Calculated properties

- monoclinic La$_4$PtPTe$_2$ (space group P2/m): r2SCAN+rVV10 ω$_p$ 2.23 eV, rms electron group velocity at E$_F$ 2.80 ×10⁵ m/s, electrical resistivity times electron MFP 29.2 ×10⁻¹⁶ Ω m², minimum plasma energy ħω_p 1.71 eV, ω$_p$,max 2.64 eV, resistivity scaling figure of merit ρλ for the best axis 21.0 ×10⁻¹⁶ Ω m²